## AgAuF6 [P42/mcm, no. 132]
r2SCAN+rVV10 results
ΔEf: -1.21 eV per atom

## Sn3Ge2Br8 [P-3m1]
r2SCAN+rVV10 results
ΔEf: -0.66 eV per atom

## TlBr [P-6m2]
vdW-DF-cx results
ΔEf: -0.78 eV per atom
experimental value: TlBr (CsCl type, Pm-3m): formation enthalpy -173 kJ/mol

## KAgS [P63/mmc]
optB86b-vdW results
ΔEf: -0.72 eV per atom

## NaLa2Ni2N3 [I4/mmm, no. 139]
DFT (PBE) results
ΔEf: -0.69 eV per atom

## Lu2WO6 [P2/c]
hybrid DFT (HSE06) results
ΔEf: -3.08 eV per atom

## LiLaMo2O8 [I-4, no. 82]
DFT (r2SCAN) results
ΔEf: -2.60 eV per atom

## Cs2MnPdBr6 [Fm-3m, no. 225]
r2SCAN+U+rVV10 results
ΔEf: -1.33 eV per atom

## SiPN3 [Cc, no. 9]
r2SCAN+rVV10 results
ΔEf: -0.87 eV per atom

## Na2AuTl [Pnma, no. 62]
DFT (r2SCAN) results
ΔEf: -0.26 eV per atom

## Tl2BaHfTe4 [I-42m]
r2SCAN+rVV10 results
ΔEf: -0.95 eV per atom

## NaLiLu2Te4 [R-3m, no. 166]
r2SCAN+rVV10 results
ΔEf: -1.47 eV per atom

## CsAgWO4 [I-4, no. 82]
DFT (PBEsol) results
ΔEf: -1.73 eV per atom

## sodium niobate [P21/c, no. 14]
DFT (PBE) results
ΔEf: -2.44 eV per atom
experimental value: NaNbO3 (orthorhombic, Pbcm): formation enthalpy -1287 kJ/mol (298 K)

## KAlTe2 [C2/c]
hybrid DFT (HSE06) results
ΔEf: -0.94 eV per atom

## Sr4HgSn2 [R-3m, no. 166]
DFT (PBE) results
ΔEf: -0.63 eV per atom

## manganese(II) iodide [I-42d, no. 122]
r2SCAN+U results
ΔEf: -0.83 eV per atom
experimental value: MnI2 (P-3m1): formation enthalpy -59 kcal/mol (298 K)

## CsPdCl3 [P63/mmc, no. 194]
r2SCAN+rVV10 results
ΔEf: -1.40 eV per atom

## potassium ozonide [P21, no. 4]
DFT (r2SCAN) results
ΔEf: -0.67 eV per atom
experimental value: KO3 (I4/mcm): formation enthalpy -62.2 kcal/mol (298 K)

## RbNi3O6 [C2/m, no. 12]
r2SCAN+rVV10 results
ΔEf: -1.23 eV per atom

## Sc2TiBeC4 [Immm, no. 71]
DFT (r2SCAN) results
ΔEf: -0.52 eV per atom

## Ba4HfTi3O12 [R-3m, no. 166]
r2SCANh results
ΔEf: -3.47 eV per atom

## BaRh2Sb2 [I4/mmm, no. 139], without spin polarization
DFT (r2SCAN) results
ΔEf: -0.77 eV per atom

## LuBi2O4Cl [P4/mmm, no. 123]
r2SCAN+rVV10 results
ΔEf: -2.28 eV per atom